r²SCAN0 run on Al6P3AsSb2 (Pm, No. 6), in the Ga6P3AsSb2 lattice finished: calculated min. direct gap = 2.177 eV
HSE06@PBE run on ordered Zn0.5Hg0.5S0.5Se0.5 (R3m, No. 160), uniaxial strain ∥ [11-20]: +2%, transverse dimensions constant finished: calculated min. direct gap = 1.137 eV
PBE+D3 run on GaB3N2P2 (Imm2, No. 44) finished: calculated min. direct gap = 1.709 eV
GW (G0W0@PBE) run on hexagonal Na3Sb, pressure: 0.5 GPa finished: calculated min. direct gap = 0.995 eV [measured: Na3Sb (hexagonal, Na3As type, P63/mmc): band gap 1.1 eV (n-type)]
r²SCAN+rVV10 run on CrVRbO6 (Imma, No. 74), pressure: 4 GPa finished: calculated min. direct gap = 1.098 eV
GLLB-SC run on CuSbS2 (Pnma, No. 62) finished: calculated min. direct gap = 1.997 eV [measured: smallest direct gap 1.6 eV (300 K, optical absorption)]
r²SCAN+D3(BJ) run on CuAsBr4 (C2/m) finished: calculated min. direct gap = 0.365 eV
GW (G0W0@PBE) run on InGa2AlP4 (Amm2), -1% biaxial strain in the (100) plane finished: calculated min. direct gap = 2.018 eV